{"compound": "ordered Hg₀.₂₅Zn₀.₇₅S₀.₇₅Te₀.₂₅", "space_group": "P3m1", "system": "point defect Se_{S} (next to 3 Hg and 1 Zn), 1 in 12", "method": "HSE06", "ΔE_sub [eV]": 0.09}
{"compound": "Hf₂WTiO₈", "space_group": "Pm", "system": "point defect N_{O} (site 6 of 8), 1 in 16", "method": "HSE06", "remark": "doubtful: it includes the strain energy of another functional's geometry", "ΔE_sub [eV]": 2.60}
{"compound": "Y₂H₂ClI₃", "space_group": "P3m1", "system": "point defect Se_{Cl}, 1 in 4", "method": "r²SCAN+D3(BJ)-ATM", "ΔE_sub [eV]": 2.98}
{"compound": "Ta₂NbW₃", "space_group": "C2/m", "system": "point defect Hf_{Ta} (site 2 of 3), 1 in 12", "method": "r²SCAN+SOC", "remark": "doubtful: it includes the strain energy of another functional's geometry", "ΔE_sub [eV]": 0.79}